DFT results

## Na2VMnH6 (sodium vanadium manganese hydride) (space group Fm-3m, No. 225)
r²SCAN results
max. atomic moment: 3.60 μB
saturation magnetic polarisation Js: 0.00 T
energy gain of the FM state over the most stable alternative spin configuration: -2 meV per magnetic atom